DFT results

Calculations on gaseous TaO(NH2)2⁻ (singlet, anion of: diamidooxotantalum) with ωB97X-D3(BJ) yield a Ta–O interatomic distance of 1.739 Å, a Ta–N interatomic distance (central atom to ligand) of 2.029 Å, a ∠N–Ta–N of 137 degrees and a N–Ta–O angle of 111 degrees. With PBE0-D3(BJ), we obtain for gaseous Ta(O)Et3 a distance from the central Ta to the ligand O atom of 1.708 Å, a distance from the central Ta to the ligand C atom of 2.144 Å, an intrinsic atomic orbital (IAO) charge of the central Ta atom of 1.55 e and a net Bader charge on the Ta center of 2.42 e. Calculations on gaseous Ta(OMe)⁺ (quartet, cation of: methoxotantalum) with ωB97X-D3(BJ) (remark: a ground state's spin is unsure) yield a Ta–O interatomic distance of 1.767 Å. Calculations on gaseous Ta(O)Me3 with PBE0-D3(BJ) yield a distance from the central Ta to the ligand O atom of 1.705 Å, a distance from the central Ta to the ligand C atom of 2.144 Å, an intrinsic atomic orbital (IAO) charge of the central Ta atom of 1.61 e and a net Bader charge on the Ta center of 2.46 e.